ordered W0.75Mo0.25S0.25Se1.75 [Pm, No. 6], arsenic atom occupying a selenium lattice site (As_Se) (site 6 of 7), 1-in-14 replacement by PET-OMat-S (machine-learned potential) (remark: doubtful: it includes the strain energy of another functional's geometry) -> energy of substitution 1.11 eV
Y2CoNi3As4 [C222, No. 21], antimony atom occupying an arsenic lattice site (Sb_As) (site 3 of 3), 1-in-12 replacement by PET-OMat-S (machine-learned potential) -> energy of substitution 0.57 eV